crystal  system  theory  remark  mean Born effective charge of H along a [e]  mean Born effective charge of H along b [e]  mean Born effective charge of H along c [e]
perovskite SrZrO3 with 1 In for Zr and 1 interstitial H in 8 formula units  lowest arrangement found, stress-free, space group P1, pseudocubic axes a ≤ b ≤ c  PBEsol on r²SCAN+rVV10 geometries  not checked against measurements  0.74  0.31  0.77